DFT results

TmNiGe (Pnma) was studied in phonons alone in r2SCAN, at 300 K, where its electronic mean free path ℓ at T = 300 K from r²SCAN, with any spin–orbit coupling correction included equals 5.5 nm and its phonon contribution to the electrical resistivity at 300 K equals 34.37 micro-ohm cm.
Within DFT (r2SCAN), Sr3Rh2 (Cmmm) is found to have a net spin moment of 0.12 μB/atom.
ScNi5 (F-43m) was studied in DFT (r2SCAN), where its compression modulus equals 175 GPa.
Within hybrid DFT (HSE06), BiMgF6 (R-3) is found to have a calculated minimum vertical gap between the valence and conduction bands of 3.56 eV.
Within DFT (r2SCAN), SrSi2 (P4332) is found to have a net spin moment of 0.00 μB/atom.
zinc-blende CdTe (F-43m) was studied in r2SCAN's bands fitted to HSE06's (with spin-orbit coupling), where its bandgap of the input band structure (HSE06 with SOC) equals 1.28 eV.
Within r2SCAN+rVV10, ordered Sn0.125Si0.875 (P-43m) is found to have a ΔE_f of 0.08 eV/atom.
Bi3AsTe6 (R3m) was studied in HSE06+D3, where its cell volume per atom equals 30.6 A^3/atom.
LaAg2Al3 (P6/mmm) was studied in DFT (r2SCAN), where its shear modulus equals 52 GPa and its Young's modulus (Y) equals 131 GPa.
TiTa8 (I4/mmm) was studied in DFT-PBEsol, where its net spin moment equals 0.00 μB/atom.
Within DFT (r2SCAN), beta-NaVO3 (Pnma) is found to have a lattice thermal conductivity along the most conductive direction at 300 K (BTE, r2SCAN) of 3.93 W m-1 K-1.
ordered Sn0.5Si0.5Te (Pm) was studied in r2SCAN+rVV10, where its ΔE_f equals 0.02 eV/atom.
Within r2SCAN+rVV10, the (1 2 2) surface plane of Na13Cd3 (Amm2) is found to have a surface energy of 0.32 J m-2.
Within DFT (r2SCAN), Ba2NbO4 (I4/mmm) is found to have a net spin moment of 0.00 μB/atom.
K2Sr(SO4)2 (R-3m) was studied in HISS, where its calculated bandgap energy E_g from HISS equals 9.00 eV and its calculated smallest vertical gap relative to the band gap E_g, both from HISS equals 0.00 eV.
Within ensemble Monte Carlo (on r2SCAN's valleys corrected by HSE06), BaCa2P2 (P-3m1) is found to have a peak electron drift velocity at 600 K of 0.619 10⁷ cm/s, a field E at which electron v_d reaches 90% of v_max at 600 K of 260 kV/cm, an electron mobility parallel to the electric field at 600 K (Monte Carlo) of 26 cm² V⁻¹ s⁻¹, a mean electron energy ⟨E⟩ (F = 100 kV/cm, T = 600 K) of 0.098 eV, a mean electron velocity over the first 50 nm of travel (E = 100 kV/cm, T = 600 K) of 0.24 10⁷ cm/s and an electron drift velocity v_d (E = 100 kV/cm, T = 600 K) of 0.25 10⁷ cm/s.